Computed values

With HSE06-D3//r²SCAN+rVV10, we obtain for TaCl5 adsorbed on the α-quartz SiO2 (0001) surface (9.7 geminal silanols nm⁻²) (coverage 0.70 × 10¹⁴ cm⁻², molecular state) (remark: the same calculation in r2SCAN+rVV10 missed its lab check) an electronic adsorption energy ΔE_ads, exothermic negative of -1.04 eV.
Calculations on EtOH adsorbed on fluorinated monoclinic HfO2(001), with 7.6 bridging F per nm² (coverage 0.95 × 10¹⁴ cm⁻², molecular state) with RPA@PBEsol//r²SCAN+rVV10 (remark: not checked against measurements; one of several forms of this termination; the surface is metastable, as it has a lower form) yield an electronic adsorption energy ΔE_ads, exothermic negative of -1.45 eV.